DFT results

compound; symmetry; functional; remark; energy of mixing from Al5As4Sb and Al5P4Sb in the Imm2 structure [meV/atom]
Al5AsP3Sb; Cm; LDA; doubtful: it includes the strain energy of another functional's geometry; 1.998